Computed values

We ran r2SCAN+rVV10, by a search for non-collinear orders on Mg9FeO12H2 in P3m1 and found that its net magnetisation with non-collinear spins allowed is 0.00 μB per formula unit.